We ran DFT-r2SCAN on ordered Pd$_{5}$Se$_{0.5}$S$_{0.5}$ in P$\bar{1}$ and found that its mean nearest-neighbour (NN) distance of sulfur for a coordination number of 8 is 2.522 Å.